compound  space group  case  method  remark  result
monoclinic hafnium oxide  -  Y–Zr defect pair (YHf–ZrHf), charge -1, atom: Zr with 7 O at 1.99 to 2.27 Å, part of the defect  PBEsol ΔSCF on r2SCAN geometries  such values missed their lab check, which had only other elements  Zr 3d core-level shift with respect to Zr_Hf in the 0 charge state -0.31 eV
orthorhombic Hf0.5Zr0.5O2(100) on amorphous SiO2  -  Zr atom (bonded to 7 O at 2.05 to 2.45 Å; 2.4 Å from the defect's centre; 4.2 Å into the orthorhombic Hf0.5Zr0.5O2 from the interface) at an O vacancy (charge +2; 3.0 Å into the orthorhombic Hf0.5Zr0.5O2 from the interface) in a stack  PBEsol ΔSCF on HSE06 geometries  atoms' shifts narrowly missed their lab check; one small model of the interface; the alloy is an ordered stand-in  Zr 3d core-level binding energy shift, referenced to the mean line inside orthorhombic Hf0.5Zr0.5O2 without the defect 0.43 eV; initial-state effect on the Zr 3d core-level shift relative to the mean Zr 3d line of defect-free orthorhombic Hf0.5Zr0.5O2 0.49 eV; final-state part of the Zr 3d CLS vs. the mean line in the interior of defect-free o-Hf0.5Zr0.5O2 -0.06 eV
baddeleyite (zirconia)  -  Cl–Y defect pair (ClO–YZr), charge 0, on the O site with 3 Zr at 2.05 to 2.16 Å, atom: Zr with 6 O at 2.05 to 2.28 Å and 1 Cl at 2.44 Å, 2.4 Å from the defect  PBEsol ΔSCF on r2SCAN geometries  such values missed their lab check, which had only other elements  Zr 3d core-level shift relative to the perfect crystal 0.01 eV
amorphous ZrO2 film on amorphous Al2O3  -  Zr atom (bonded to 5 O at 2.01 to 2.19 Å and 1 Al at 3.15 Å; 2.1 Å from the defect's centre; 1.0 Å into the amorphous ZrO2 from the interface) at an O vacancy (charge 0; 0.1 Å into the amorphous Al2O3 from the interface) in a stack  HSE06 ΔSCF  atoms' shifts narrowly missed their lab check; one small model of the interface  ΔBE (Zr 3d, same atom, with defect minus without) -0.67 eV
zircon-type ZrSiO4  -  Y–vacancy defect pair (YZr–VO), charge +1, atom: Zr with 7 O at 2.07 to 2.40 Å, 2.4 Å from the defect  HSE06 ΔSCF on r2SCAN geometries  such values missed their lab check, which had only other elements  Zr 3d core-level shift relative to the perfect crystal 0.53 eV
α-alumina  R-3c  Ga–Zr defect pair (GaAl–ZrAl), charge +1, atom: Zr with 6 O at 1.99 to 2.14 Å, part of the defect  r2SCAN ΔSCF  such values missed their lab check, which had only other elements  Zr 3d core-level shift with respect to Zr_Al in the +1 charge state -0.04 eV; Zr 3d BE shift due to initial-state effects, relative to the Zr-on-Al defect at q = +1 -0.04 eV; final-state contribution to the Zr 3d core-level shift relative to Zr on the Al site in charge state +1 0.00 eV
monoclinic ZrO2(010) between TiN(001) electrodes with 5.5 more O per nm²  -  Zr atom (bonded to 6 O at 2.03 to 2.31 Å and 1 F at 2.14 Å; bonded to the added F; 3.3 Å into the monoclinic ZrO2(010) from the electrode's outer plane) at F on O's site (2.0 Å into the monoclinic ZrO2(010) from the electrode's outer plane) in a stack  r2SCAN ΔSCF  atoms' shifts narrowly missed their lab check; one small model of the interface; without the defect, a final state screened by an electron from the metal, up to 1 eV under the poorly screened one; a final state screened by an electron from the metal, up to 1 eV under the poorly screened one  ΔBE (Zr 3d, same atom, with defect minus without) 0.15 eV
wurtzite AlN  P63mc  Sc on Al's site next to Zr on Al's site, charge +1, atom: Zr with 4 N at 2.03 to 2.06 Å, part of the defect  PBEsol ΔSCF on r2SCAN geometries  such values missed their lab check, which had only other elements  Zr 3d core-level shift with respect to Zr_Al in the +1 charge state -0.08 eV